Simulation summary

compound  space group  functional  result
C<sub>17</sub>H<sub>11</sub>Cl<sub>3</sub>N<sub>2</sub>O<sub>3</sub>  P-1  r2SCAN+rVV10  average partial charge on carbon by Bader partitioning 0.30 e; average partial charge on hydrogen by Bader partitioning 0.15 e; average partial charge on oxygen by Bader partitioning -1.19 e; average partial charge on nitrogen by Bader partitioning -1.29 e; average partial charge on chlorine by Bader partitioning -0.20 e
PbHF3  P21/m  DFT-r2SCAN  average partial charge on lead by Bader partitioning 1.65 e; average partial charge on hydrogen by Bader partitioning 0.74 e; average partial charge on fluorine by Bader partitioning -0.80 e